[TASK] interstitial H atom near the interface of a SiO2 layer on Si(110), d = 2.2 Å into Si from interface 1, 2-fold Si coordination for q = +1, 1-fold for q = -1 (remark: one site in one model; one charge is only metastable; the same calculation in HSE06 missed its lab check): (+1/0) charge transition level above the Si VBM = 1.07 eV